Crystal, Space group, Theory, Remark, Formation energy [eV/atom]
Li1 Lu1 S2, No. 164, DFT-PBEsol, -, -1.83
MgCd2S2Se, I-4m2, PET-OMAD-S (machine-learned potential), -, -0.87
Ba2 La1 O6 Ru1, No. 148, DFT-HSE06, not the ground state, -2.46
Bi1 Sb1 Sc2 Ti2, No. 107, DFT-HSE06, -, -0.64
CdP₂ (cadmium diphosphide), No. 33, SevenNet-0 (machine-learned potential), -, -0.15
C1 N1 Ti4 V2, No. 164, DFT-r2SCAN, -, -0.66
Pt1 Ta1, No. 129, mBEEF, -, -0.66
ordered Ti₀.₅Zr₀.₅Se₁.₅Te₀.₅, No. 156, rVV10, -, -1.05